{"formula": "Nb3PSe3", "sg": "P6_3/m, hexagonal", "xc": "DFT (r2SCAN)", "formation energy [eV/atom]": -1.05}
{"formula": "Rb2PaSnSe4", "sg": "P2/m", "xc": "r2SCAN+rVV10", "volume [Å³/atom]": 31.8}
{"formula": "BaMg2PdZn", "sg": "P4/mmm", "xc": "DFT (r2SCAN)", "states at the Fermi level per eV per atom of its element (Ba 5d)": 1.36, "states at the Fermi level per eV per atom of its element (Pd 4d)": 0.11, "states at the Fermi level per eV per atom of its element (Zn 3d)": 0.005}
{"formula": "BaLaReN4", "sg": "P2_1/m, monoclinic", "xc": "r2SCAN shifted to the HSE06 gap", "refractive index at long wavelengths": 2.36, "electronic permittivity": 5.55, "refractive index at 589 nm": 2.47, "birefringence at long wavelengths": 0.094, "birefringence at 589 nm": 0.104, "Abbe number": 15}
{"formula": "Ca2InAlO5", "sg": "Cmc2_1, orthorhombic", "xc": "DFT (r2SCAN)", "mean electron effective mass [m_e]": 0.39}
{"formula": "hcp magnesium", "sg": "P6_3/mmc, hexagonal", "xc": "DFT (r2SCAN)", "absorption of a small sphere in water (400 to 700 nm) [μm²/μm³]": 4.1, "absorption of a small sphere in water (700 to 1350 nm) [μm²/μm³]": 0.87}
{"formula": "C12H10Cu3N36O2", "sg": "P-1, triclinic", "xc": "r2SCAN+rVV10", "electron mass (along a) [m_e]": 1.9}
{"formula": "Ba2CaAu3Bi4", "sg": "P-4m2, tetragonal", "xc": "r2SCAN+rVV10", "states at the Fermi level [per eV per atom]": 0.15}
{"formula": "Y6Sn2SbSe3", "sg": "C2/m, monoclinic", "xc": "r2SCAN+rVV10", "states at the Fermi level per eV per atom of its element (Y 4d)": 0.31, "states at the Fermi level per eV per atom of its element (Sn 5s)": 0.001, "states at the Fermi level per eV per atom of its element (Sn 5p)": 0.17, "states at the Fermi level per eV per atom of its element (Sb 5s)": 0.002, "states at the Fermi level per eV per atom of its element (Sb 5p)": 0.076, "states at the Fermi level per eV per atom of its element (Se 4p)": 0.048}
{"formula": "FrY5Te8", "sg": "C2/m", "xc": "r2SCAN+rVV10", "field gradient Vzz (Fr) [×10²¹ V/m²]": 15.0, "field gradient's asymmetry (Fr)": 0.55}
{"formula": "Rb2PbCl4F2", "sg": "C2/m, monoclinic", "xc": "r2SCAN+rVV10", "formation energy [eV/atom]": -1.95}
{"formula": "Y3Pd12Cu", "sg": "P4/mmm", "xc": "DFT (r2SCAN)", "states at the Fermi level [per eV per atom]": 0.71}
{"formula": "Zr3Ni2AuZn3", "sg": "P-62m, hexagonal", "xc": "DFT (r2SCAN)", "states at the Fermi level per eV per atom of its element (Zr 4d)": 0.88, "states at the Fermi level per eV per atom of its element (Ni 3d)": 0.35, "states at the Fermi level per eV per atom of its element (Au 5d)": 0.066, "states at the Fermi level per eV per atom of its element (Zn 3d)": 0.009}
{"formula": "Ca2YAu", "sg": "P4mm, tetragonal", "xc": "DFT (r2SCAN)", "magnetisation [T]": 0.038, "spin polarisation at Fermi level [%]": 41}
{"formula": "Ba2CrPuO6", "sg": "Fm-3m, cubic", "xc": "r2SCAN+U", "volume [Å³/atom]": 14.2}
{"formula": "SrAlCmO4", "sg": "I4mm, tetragonal", "xc": "r2SCAN shifted to the HSE06 gap", "refractive index at 589 nm (across c)": 2.00, "refractive index at 589 nm (along c)": 2.02}